DFT results

RuB (space group #71) was studied in r2SCAN+rVV10 (remark: doubtful: it includes the strain energy of another functional's geometry), where its total-energy difference E − E_P$\bar{6}$m2 equals 6.59 meV atom⁻¹.
ZrTe (space group #186) was studied in PET-OMAD-S (machine-learned potential), where its total-energy difference E − E_P$\bar{6}$m2 equals 642.6 meV atom⁻¹.